We ran DFT-HSE06 on Mn on Zr's site in monoclinic ZrO2 (P21/c) (charge 0, spin 3/2, about C1 symmetry) and found that its total manganese spin population is 3.09 electrons, its total oxygen spin population is -0.12 electrons and its total zirconium spin population is 0.03 electrons.
When the recoil ejection of B from the surface of free monolayer of h-BN (kick 25° from the outward normal at a random open azimuth to the B atom, which has 3 B-N bonds to the surface and is outermost, 4.06 nm² cell at 0 K) is calculated with PBEsol on r2SCAN geometries (remark: not checked against measurements), the unrelaxed removal energy of neutral B (all atoms fixed) is 17.41 eV.
When (Mg, Si)-codoped Al0.75Sc0.25N in the rocksalt structure (2.08% and 2.08% of cation sites, respectively) (zero pressure, one Al34Sc12SiMgN48 SQS) is calculated with HSE06 on r2SCAN+rVV10 geometries (remark: this method missed its lab check), the calculated band gap E_g (counting any defect levels) is 3.0 eV.
When the reaction WOCl4* → WOCl3* + Cl* on Si-terminated tetragonal WSi2(112) precovered with 3.2 N(CH3)2 per nm² (1.24 nm² cell) is calculated with rev-vdW-DF2 (remark: the layer rearranges into a higher form than its reference, and a lower one may exist), the d_TS(W-Cl), breaking bond is 3.97 angstrom, the transition-state imaginary-mode wavenumber with immobile slab atoms, sign dropped is 48 cm^-1, the net adsorbate charge at the transition state from Bader analysis is -1.75 e and the zero-point energy correction to the forward activation energy is -0.01 eV.
We ran binary-encounter-Bethe (BEB) theory on G0W0 levels//ωB97X-D3(BJ) on gaseous ZnCp (name: (cyclopentadienyl)zinc) (remark: not checked against measurements) and found that its total electron-impact ionization cross section Q_ion(50 eV) is 14.4 Å², its total electron-impact ionization cross section Q_ion(70 eV) is 15.1 Å², its total electron-impact ionization cross section Q_ion(100 eV) is 14.8 Å², its total electron-impact ionization cross section Q_ion(200 eV) is 12.1 Å², its total electron-impact ionization cross section Q_ion(500 eV) is 7.43 Å² and its total electron-impact ionization cross section Q_ion(1000 eV) is 4.65 Å².
We ran r2SCAN+rVV10 on polar orthorhombic (Pca21) ZrO2 with Ho on 6.25% of the cation sites and compensating vacancies on 1.56% of the O sites (zero pressure, one Zr30Ho2O63 SQS) (remark: not checked against measurements) and found that its lattice constant a is 5.281 angstrom, its lattice constant b is 5.076 angstrom and its c-axis lattice constant is 5.111 angstrom.
When the etch step *HfF4 + *O + HF(g) + HF(g) → *HfF4-F + *O-H + HF(g) (HF splitting its H-F bond over HfF4 and O, with a second HF as the proton's relay) on fluorinated m-HfO2(-111) with 18.3 F/nm² (initial Hf site coordination: 3 O at 1.96/1.98/2.22 Å + 4 F at 2.01/2.05/2.14/2.34 Å, A_cell = 1.31 nm²) is calculated with RPBE//r2SCAN+rVV10 (remark: not checked against measurements; the product is barely a minimum; the surface is metastable, as it has a lower form), the reverse barrier height referenced to the adsorbed products is 0.03 eV.
We ran DFT-r2SCAN on Ir on C's site in Ta2AlC (P63/mmc) and found that its magnetic moment on the Ir atom is 0 μ_B, its relaxation volume is 24.7 Å³, its nearest Ir–Ta separation is 2.32 angstrom and its nearest Ir–Al separation is 2.89 angstrom.
We ran DFT-r2SCAN on Ni2Al3 (P-3m1) (D513 structure, in tension along [0001], other stresses relaxed) and found that its d_min(Ni–Al) at peak stress (neighbor pairs of the unstrained lattice) is 2.38 angstrom, its longest Ni-Al distance at maximum stress among pairs that are neighbours in the undeformed lattice is 3.11 angstrom, its smallest aluminum–aluminum separation at maximum stress between atoms that were neighbours at zero strain is 2.97 angstrom, its length of the longest original Al–Al bond at the stress maximum is 2.98 angstrom, its smallest nickel–nickel separation at maximum stress between atoms that were neighbours at zero strain is 2.82 angstrom and its length of the longest original Ni–Ni bond at the stress maximum is 2.82 angstrom.
We ran DFT-r2SCAN on a Ga atom (bonded to 4 O; 3.43 Å from the defect) at an O vacancy holding one H (charge -1; as H on metal; the missing O was bonded to 2 In and 2 Ga; nearest metals In at 1.8 Å, Ga at 2.0 Å, In at 2.1 Å, Ga at 2.5 Å and Ga at 3.7 Å) in amorphous In-Ga-O with In:Ga = 1:2 (remark: such values missed their lab check; a learned potential made the glass; metals trap two of the electrons, and in HSE06 such forms are almost never as stable as charge +1) and found that its quadrupole interaction constant C_Q of the ⁷¹Ga nucleus is 20.3 MHz and its asymmetry η_Q of the quadrupole coupling tensor is 0.80.
When the etch step (*N)3Si(NH2) + HF(g) + HF(g) → (*N)3SiF + HF(g) + NH3(g) (HF replacing NH2, with a second HF as the proton's relay) on amorphous Si3N4 with 4.3 NH2 and 4.3 NH per nm² (site with one Si atom initially bonded to four N atoms (1.73, 1.73, 1.79, 1.79 Å), 1.16 nm² surface cell) is calculated with rev-vdW-DF2//r2SCAN+rVV10 (remark: not checked against measurements; a proton is already shared or passed in the adsorbed state; one patch of a glass that a learned potential made; one site of one small amorphous model; the surface is metastable, as it has a lower form), the joint adsorption energy of both molecules prior to reaction, with negative values for bound states is -1.80 eV.
We ran ωB97M-V//ωB97X-D3(BJ) on the gas-phase dissociative ionization e⁻ + WHEt5 → WHEt4⁺ (rearranged) + C2H5 + 2 e⁻ (remark: not checked against measurements; a ground state's spin is unsure) and found that its thermochemical threshold E_th(0 K) is 7.76 eV.
We ran PBEsol at r2SCAN's lattice on Si on Ga's site next to Zn on Ga's site in zinc-blende GaAs (F-43m) (charge 0, Cs symmetry, local vibrational mode: the highest of 3) and found that its harmonic frequency calculated in the 64-atom host supercell with one k-point is 381 cm^-1.
We ran PBEsol on HSE06 geometries on Co_Sn in tetragonal rutile tin dioxide (charge +1, spin 1, about C2v symmetry, nucleus: Sn with 6 O at 2.04 to 2.13 Å, 3.58 Å from the atom with the most spin, mean of 2 alike) (remark: the ground state is unsure; another electronic state than HSE06's; not a gapped ground state in this method; the isotropic part lacks core polarization) and found that its Fermi contact term of the ¹¹⁹Sn hyperfine interaction is 24.0 MHz and its anisotropic ¹¹⁹Sn hyperfine coupling constant b (A∥ = a + 2b) is -0.36 MHz.
We ran DFT-PBEsol on the band of the symmetric Si-C stretch of CH3 bonded to Si (mixed with the symmetric Si-O stretch of O bonded to two Si; motion of the slab's own bonds; one mode per cell) at the reacting site after the step O-H* + SiMe3Cl → O-SiMe2Cl* + CH4 on α-cristobalite SiO2(101) surface with 4.9 single silanol groups per nm² (slab model with a cell area of 1.6 nm²) (remark: not checked against measurements; the product may have lower forms; less sure, as it couples to atoms that were held; rough, from few k-points) and found that its infrared intensity per cell, sum of the two in-plane polarizations is 23 km/mol.
When S at a subsurface interstitial site of Si-terminated NbSi2(10-12) (1.0 S atoms/nm², lowest-energy site within 2.15 Å below the surface) is calculated with r2SCAN+rVV10 on rescaled rev-vdW-DF2 geometries (remark: the same calculation in rev-vdW-DF2 missed its lab check on pure metals; a host atom moved far off its site; metastable, as a structure with a displaced host atom lies over 1 eV lower), the E_abs (S reference: H2S(g) − H2(g), exothermic if < 0) is 3.17 eV and the energy difference ΔE with respect to S at the surface adsorption site is 5.36 eV.
When a Si dangling bond (backed by three C) near the interface of nitrided SiO2 on the polar faces of 4H-SiC (0.7 Å into the 4H-SiC from interface 1, the Si face, (0001), of 4H-SiC against nitrided SiO2, total charge 0, reaction: Si• + HCl → Si-Cl + H) is calculated with HISS (remark: one path at one site in one model; not checked against measurements), the energy barrier from the initial state to the transition state is 0.25 eV, the barrier height for the reverse reaction is 0.77 eV and the reaction energy (negative = exothermic) is -0.52 eV.
When the (Zr_Ga + Ca_Ga) complex in monoclinic gallium oxide (charge +1, spin 1/2, on the Ga site with 6 O at a mean 2.00 Å and the Ga site with 6 O at a mean 2.00 Å, about C1 symmetry, nucleus: Ga with 6 O at 1.94 to 2.08 Å, 4.35 Å from the atom with the most spin) is calculated with r2SCAN on HSE06 geometries, the ⁶⁹Ga quadrupole coupling constant is 11.7 MHz and the net unpaired spin inside the atomic Voronoi polyhedron is 0.000 electrons.
When a free-standing (001) film of 6 cation layers cut from monoclinic (P21/c) HfO2 (2×1 cell, bare, doped with 1 Zr for Hf per 53 Å² cell, dopants in the middle layers) is calculated with LDA on r2SCAN+rVV10 geometries (remark: not checked against measurements), the solution energy (taking up monoclinic ZrO2 and giving off monoclinic HfO2) is -0.008 eV per Zr and the magnitude of the doping-induced change in the vacuum-level step is 0.01 eV.
We ran r2SCAN+rVV10//rev-vdW-DF2 on the reaction Ru(Me-amd)2(CO)2* → Ru(Me-amd)2(CO)* + CO* on Ru(0001) precovered with 23.9 B per nm² (1.59 nm² cell, Me-amd: N,N'-dimethylacetamidinate) (remark: the same calculation in rev-vdW-DF2 missed its lab check on clean surfaces' barriers; the barrier may be too high, as the path starts above the reactants' lowest state; the surface itself rearranges; the search may have missed a lower arrangement of the layer) and found that its transition-state energy relative to the gas-phase reactant is 0.07 eV.
When SiH3CH3/MoSi2(10-11) (hexagonal phase, Si termination) is calculated with detailed balance with unit sticking on rev-vdW-DF2 (remark: this method missed its lab check on binding energies), the log10 of the rate constant for desorption in s⁻¹ at 200 °C is 11.7, the log10 of the rate constant for desorption in s⁻¹ at 300 °C is 12.1 and the log10 of the rate constant for desorption in s⁻¹ at 400 °C is 12.4.
We ran RPBE//rev-vdW-DF2 on H2 adsorbed on a Rh(111) slab already carrying 2.5 Me-amd per nm² (1.57 nm² cell, Me-amd: N,N'-dimethylacetamidinate) (remark: the same calculation in rev-vdW-DF2 missed its lab check on clean surfaces; it may split as it lands; the clean surface's cell may differ in width) and found that its change in adsorbate binding energy from the clean surface (positive = weakened, negative = strengthened) is 0.19 eV.
When an In atom (bonded to 5 O; 3.43 Å from the defect) at an O vacancy (charge 0; the missing O was bonded to 1 In and 2 Ga; nearest metals Ga at 1.5 Å, In at 1.6 Å, Ga at 2.6 Å, Ga at 3.3 Å and In at 3.4 Å) in amorphous In-Ga-O with In:Ga = 1:1 is calculated with DFT-r2SCAN (remark: such values missed their lab check, which had only other elements; a learned potential made the glass; the sign means little, as η is near 1), the ¹¹⁵In quadrupole coupling C_Q (eQV_zz/h) is -234 MHz and the asymmetry η_Q of the quadrupole coupling tensor is 0.95.
When an H interstitial near the SiO2/GaN(1-100) interface (5.3 Å into the GaN layer from interface 1, coordination 1 N (q = +1) and 3 Ga (q = -1)) is calculated with HISS (remark: one site in one model; shallow levels aren't counted; its depth differs with its charge), the preferred charge state in the p-type limit (Fermi level at the GaN VBM) is 1 e and the q (E_F at GaN CBM) is -1 e.
We ran DFT-r2SCAN on ferroelectric Pca21-phase ZrO2 with uncompensated V_O (1.56% of O sites) (biaxially strained (+2%) (001) film, Zr32O63 cell, single-domain reversal with O anions crossing the cation planes, through the Pbcm structure) (remark: not checked against measurements) and found that its polarization switching barrier is 142.9 meV per formula unit, its E_reversed − E_initial (dopants fixed in place) is -0.1 meV per formula unit and its P_s = ΔP/2 along the c axis is 71.1 μC cm⁻².
When Al-terminated θ-CuAl2(001)/O-terminated α-quartz SiO2(0001) coincidence interface with Mo on the Cu site (1 solute per 1.08 nm², 3:5 surface unit cell match, twist angle 15°, SiO2 strain 3.5% and -0.4%) is calculated with DFT-PBEsol (remark: not checked against measurements; an idealized interface, with no sites tried inside the SiO2; the partner has distorted), the segregation energy at the most stable site, relative to a substitutional site in bulk CuAl2 (negative = favorable segregation) is -1.13 eV.
When near-interface oxygen vacancy in a-La2O3/a-HfO2 (distance to interface 1 = 5.7 Å, in a-La2O3, La coordination number 4) is calculated with DFT-HSE06 (remark: one site in one model; a lower electronic state wasn't relaxed; a nearby site is lower; a lower state of another sort isn't counted; not converged with the cell's size; this method missed its lab check), the effective correlation energy U_eff at charge state 0 is 0.02 eV.
We ran DFT-r2SCAN on an In atom (bonded to 6 O; to 5 O without the defect; 3.18 Å from the defect) at interstitial H (charge -1; as a hydroxyl; nearest metals In at 2.7 Å, In at 2.9 Å, Ga at 3.1 Å, Ga at 3.2 Å and In at 3.2 Å) in amorphous In-Ga-Zn oxide (In:Ga:Zn = 1:2:1) (remark: such values missed their lab check, which had only other elements; a learned potential made the glass; metals trap two of the electrons, and in HSE06 such forms are almost never as stable as charge +1; includes a lasting rearrangement of the glass) and found that its ¹¹⁵In quadrupole coupling C_Q (eQV_zz/h) is 201 MHz and its asymmetry η_Q of the quadrupole coupling tensor is 0.66.
We ran rev-vdW-DF2//r2SCAN+rVV10 on the removal of one surface atom as GeCl2(g) on Si0.5Ge0.5(100)-(2×1), with one Cl on each dimer atom, after adsorbing 13.1 O per nm² (1.23 nm² cell) (remark: not checked against measurements; a rebuilt layer, which a real surface needn't reach; an upper bound; one random arrangement of the alloy) and found that its energy of removal at the most favourable site found, using surface ligands where any are needed is 1.45 eV.
We ran harmonic transition-state theory on r2SCAN+rVV10//rev-vdW-DF2 on the reaction Sc(Me-amd)Cp2* → Sc(Me-amd)(Cp)* + (Cp)* on Al/Sc-terminated Al3Sc(111) precovered with 10.3 Sc per nm² (2.03 nm² cell, Me-amd: N,N'-dimethylacetamidinate) (remark: the same calculation in rev-vdW-DF2 missed its lab check on clean surfaces' barriers; the path may rise further; only an estimate, as no saddle converged; may be too fast, as any rise to the separated fragments isn't counted) and found that its log10 of the reactive sticking coefficient at 300 °C is 0.0.
We ran r2SCAN + one-dimensional multiphonon theory with HSE06 coupling on the (Se_Si + Bi_Si) complex in diamond cubic silicon (spin state with total moment 0 μB for defect charge +1 and 1 μB for defect charge 0) (remark: it has rearranged away from the named sites; from an extrapolated curve; other routes probably dominate; such values missed their lab check badly, and real capture can be far faster) and found that its direct multiphonon electron capture cross-section at 300 K, charge state +1 is 3.1e-14 cm².
We ran B2GP-PLYP-D3(BJ)//ωB97X-D3(BJ) on the gas-phase electron-impact dissociative ionization NbCl5(C2H4) + e⁻ → C2H4⁺ + NbCl5 + 2e⁻ (remark: not checked against measurements) and found that its thermochemical threshold E_th(0 K) is 10.58 eV.